Calculations on triclinic Cs4 K2 Ni2 O7 in No. 2 with r²SCAN+rVV10 yield a crystallographic density Dx of 4.57 g cm⁻³, a formation energy with respect to competing phases of 37 meV atom⁻¹ and a cohesive energy of 3.63 eV/atom.

With DD-RSH-CAM, with the vacuum from r²SCAN, we obtain for the (010) surface of orthorhombic Ba1 Hf2 O6 Sr1 in No. 44 (against: Si) an ionization energy (IE) calculated with the DD-RSH-CAM hybrid functional of 6.39 eV and an electron affinity (EA) from the DD-RSH-CAM hybrid functional of -0.36 eV.

Calculations on orthorhombic Cl6 Cs1 Ta1 in No. 31 with r²SCAN yield a calculated electronic band gap of 3.19 eV.

With r²SCAN+rVV10, we obtain for Ca2Sb in I4/mmm a modulus of rigidity of 30 GPa and a Young's modulus of 72 GPa.

Calculations on tetragonal Co2 K1 Se2 in No. 139 with r²SCAN yield a formation enthalpy of -0.46 eV/atom.

Calculations on triclinic Bi9 Mg14 Pm1 Sn1 in No. 2 with r²SCAN yield a volume per atom of 30.9 Å³/atom.

With r²SCAN, we obtain for orthorhombic Ba4 O8 Re1 Ti1 in No. 65 a net magnetic moment μ of 0.00 Bohr magnetons per atom.

With r²SCAN, we obtain for Lu3GaN in Pm-3m a net magnetic moment μ of 0.00 Bohr magnetons per atom.

Calculations on CrNbO4 in Cmmm (start: HSE06) with spin-polarised G₀W₀@HSE06 yield a HSE06+G0W0 offset of the lowest empty d level above the conduction band minimum of 0.00 eV.

With PBE, we obtain for orthorhombic B2 Ta1 W1 in No. 38 a modulus of rigidity of 200.3 GPa and a Young's modulus of 496 GPa.

Calculations on tetragonal Fe3 O6 Sr2 Te1 in No. 139 with r²SCAN yield a formation enthalpy of -2.04 eV/atom.

Calculations on orthorhombic Fe1 In1 O5 Sr2 in No. 46 with r²SCAN yield a crystallographic density Dx of 5.57 g cm⁻³, a formation energy with respect to competing phases of 63 meV atom⁻¹ and a cohesive energy of 5.11 eV/atom.

Calculations on tetragonal Cl4 Mn1 Pb1 in No. 88 with r²SCAN+U yield a crystallographic density Dx of 4.22 g cm⁻³ and a formation energy with respect to competing phases of 27 meV atom⁻¹.

Calculations on tetragonal Au7 Pd7 Tb2 in No. 111 with r²SCAN yield a volume per atom of 17.2 Å³/atom.

With PBE, we obtain for orthorhombic Sm1 Tl1 in No. 63 a crystallographic density Dx of 10.06 g cm⁻³, a formation energy with respect to competing phases of 98 meV atom⁻¹ and a DOS at the Fermi level of 1.05 per eV per atom.

Calculations on monoclinic H2 O9 Si4 in No. 4 with r²SCAN+rVV10 yield a net magnetic moment μ of 0.00 Bohr magnetons per atom.

Calculations on tetragonal Fe2 Gd1 Ge2 in No. 139 with r²SCAN+rVV10 yield a volume per atom of 16.7 Å³/atom.

Calculations on tetragonal Al2 Be9 P8 in No. 81 with r²SCAN yield a volume per atom of 14.7 Å³/atom.

With r²SCAN, we obtain for orthorhombic Ag1 Cl3 Co2 Se1 in No. 17 a net magnetic moment μ of 0.00 Bohr magnetons per atom.

With r²SCAN+D4, we obtain for monoclinic Bi1 I5 La2 in No. 12 a crystallographic density Dx of 5.80 g cm⁻³ and a formation energy with respect to competing phases of 28 meV atom⁻¹.

Calculations on monoclinic I6 K3 Lu1 in No. 5 with r²SCAN+rVV10 yield a formation enthalpy of -1.59 eV/atom.

Calculations on tetragonal Cu2 Li1 Na3 S3 in No. 129 with r²SCAN yield a crystallographic density Dx of 3.29 g cm⁻³, a formation energy with respect to competing phases of 33 meV atom⁻¹ and a cohesive energy of 3.36 eV/atom.

Calculations on RbPH2 in P21/m with r²SCAN yield a net magnetic moment μ of 0.00 Bohr magnetons per atom.

Calculations on orthorhombic Cl3 Li1 Tl2 in No. 63 with HSE06 yield a calculated electronic band gap of 3.68 eV.